DFT results

* ordered Al$_{0.5}$In$_{0.5}$Te in P4/mmm, no. 123: r²SCAN D(E) averaged from about 0.4 eV below to about 0.4 eV above E$_{F}$ 0.378 states/eV per atom, highest Γ-point phonon frequency of the simulation cell 137.6 cm⁻¹, enthalpy of mixing ΔH$_{mix}$ from the Fm-3m end members InTe and AlTe 38.89 meV/atom